SrSnTe<sub>2</sub> (space group C2/m) by r²SCAN → calculated bandgap 1.15 eV
Ca<sub>2</sub>N (space group Pbcn) by r2SCAN+rVV10 → mass density 2.51 g/cm^3, energy of cohesion 3.82 eV/atom, DOS(E<sub>F</sub>) 0.216 per eV per atom
LiAuGe<sub>2</sub>Cl<sub>6</sub> (space group Pa-3) by r²SCAN → calculated bandgap 3.74 eV
Ag<sub>3</sub>Au<sub>2</sub>Sb (space group P-62m), (10-10) surface plane by r2SCAN+rVV10 → γ<sub>surf</sub> 0.88 J/m^2